First-principles data

formula  symmetry  system  method  computed band gap [eV]  expt.
zinc-blende GaN  F-43m  -2.4% biaxial strain in the (001) plane  PBEsol+SOC  1.74  unstrained GaN (β, F-43m): band gap 3.23 eV (300 K, direct)
MgHfZn  P4/nmm  -  N12  0.00  -
InAlMo2O8  P-3m1  -  DSH  5.18  -
Ge5S4Te  R-3m  -  DFT-HSE06  0.30  -
VPd2Ni  P4/mmm  -  PBEsol+SOC  0.00  -
Pb2SrS3  Immm  -  DFT-HSE06  2.00  -
CuCNSe  P63mc  keeping the CuCNS lattice  RS-DDH  2.86  -
AuCuSc2O4  P-6m2  at 4 GPa  DFT-HSE06  3.08  -
Rb2SrMgSb2  P-4m2  -  r2SCANh  1.84  -
SrCa2LaIr  P4/mmm  -  LDA+SOC  0.00  -
Pd3Mg  R-3m  -  DFT-HSE06  0.00  -
LuCo2BGe  I4mm  -  DFT-HSE06  0.00  -
CaSnO3  Pnma  -  DFT-PBEsol  2.59  band gap 4.4 eV (orthorhombic perovskite)
Cs3K2AgSb2  R-3m  ε_biax = -1.5% in the (0001) plane  TPSSh  1.66  -
Ta2V2Si4SbP3  I4mm  -  HISS  0.00  -
HgMg3S3Se  R3m  -  DFT-PBEsol  1.07  -
AlGaN2  P3m1  1/1 SL  DD-RSH-CAM  4.95  -
Ga4NP2Sb  P3m1  +1% uniaxial strain along [1-100]  HISS  0.00  -
zinc-blende cadmium(II) selenide  F-43m  -  evGW0@r2SCAN  1.42  band gap 1.7 eV (zincblende, 300 K)
Pb4Se2STe  Cmmm  -  WC  0.19  -
Ra2SrSe3  Immm  -  DFT-r2SCAN  2.59  -
calcium metagermanate perovskite  Pnma  ε_biax = -1.5% in the (100) plane  evGW0@PBEsol  4.67  -
Pb4Cd2Se3Te3  Cm  -  DFT-HSE06  0.83  -
tetragonal AIS  -  ε_biax = -3% in the (001) plane  r2SCAN+D3(BJ)  0.86  unstrained AgInS2 (chalcopyrite, I-42d): band gap 1.9 eV (298 K, low-temperature form)